Calculated properties

TlF3 (space group Pnma) by r²SCAN -> vibrational frequency with the highest IR intensity 421 1/cm, IR intensity of the most intense mode 209 km/mol, infrared intensity sum 1071 km/mol, max. polar LO freq. 516 1/cm
CaAgFeF6 (space group P4_2nm, no. 102) by r2SCAN+U and HSE06 -> vibrational frequency with the highest IR intensity 433 1/cm, IR intensity of the most intense mode 718 km/mol, infrared intensity sum 2693 km/mol, max. polar LO freq. 559 1/cm
Ca2MgSb2 (space group Cmc21) by r2SCAN+rVV10 and r2SCAN -> vibrational frequency with the highest IR intensity 158 1/cm, IR intensity of the most intense mode 421 km/mol, infrared intensity sum 1570 km/mol, max. polar LO freq. 290 1/cm
Na2Mn2Se3 (space group C2/c, no. 15) by r2SCAN and HSE06 -> vibrational frequency with the highest IR intensity 219 1/cm, IR intensity of the most intense mode 180 km/mol, infrared intensity sum 1070 km/mol, max. polar LO freq. 262 1/cm
CoGaTeO6 (space group P4_2nm, no. 102) by r2SCAN+U -> vibrational frequency with the highest IR intensity 549 1/cm, IR intensity of the most intense mode 1943 km/mol, infrared intensity sum 6438 km/mol, max. polar LO freq. 787 1/cm
SrMg2FeH8 (space group P-3m1, no. 164) by r²SCAN -> vibrational frequency with the highest IR intensity 649 1/cm, IR intensity of the most intense mode 3641 km/mol, infrared intensity sum 10627 km/mol, max. polar LO freq. 1862 1/cm
Mg2ZnS3 (space group Cc, no. 9) by r²SCAN -> vibrational frequency with the highest IR intensity 345 1/cm, IR intensity of the most intense mode 399 km/mol, infrared intensity sum 2086 km/mol, max. polar LO freq. 418 1/cm
La2SiO4Se (space group Pbcm, no. 57) by r²SCAN -> vibrational frequency with the highest IR intensity 915 1/cm, IR intensity of the most intense mode 1043 km/mol, infrared intensity sum 6408 km/mol, max. polar LO freq. 966 1/cm